formula & space group & case & method & remark & result \\
\hline
N$_{3}$Ta$_{4}$ & I4/mmm & tantalum-site iron, vacancy-ordered rock-salt structure, lowest-energy inequivalent site & r2SCAN & not checked against measurements; the ideal crystal is unstable in this method & dissolution energy of Fe with elemental bulk Fe and Ta as reference states 1.33 eV \\
a-Al$_{2}$O$_{3}$/a-InGaZnO$_{4}$ stack & - & O atom (bonded to 3 Al at 1.73 to 1.93 Å; 2.2 Å from the defect's centre; 2.3 Å into the amorphous Al2O3 from the interface) at an O vacancy (charge +2; 0.4 Å into the amorphous Al2O3 from the interface) in a stack & r2SCAN ΔSCF on HSE06 geometries & atoms' shifts narrowly missed their lab check; one small model of the interface; includes a wider rearrangement of the stack; an unsure alignment; atoms move off their sites & O 1s binding energy shift relative to the average inside the defect-free amorphous Al$_{2}$O$_{3}$ 0.65 eV \\
GaN & P63mc & Be on Ga's site at the threading mixed (a+c) dislocation, Burgers vector 1/3⟨11-23⟩, line along [0001], glide plane (1-100), lowest core structure found, one defect per 10.4 Å of line & HSE06 on r2SCAN geometries & the same calculation in r2SCAN missed its lab check in Si; may not be converged with the cell's size; the clean core glided as it trapped holes & defect–dislocation interaction energy, attraction counted as positive, Fermi energy 1 eV above the valence band edge 1.93 eV; defect–dislocation interaction energy, attraction counted as positive, Fermi energy 2.79 eV above the valence band edge 1.67 eV \\
zinc-blende ZnSe & F-43m & interstitial Pt & HSE06 & a lower state may be missing; a charge may not be stable; this method missed its lab check on levels & PL band width W(300 K) for electron capture by the +1 state 0.30 eV \\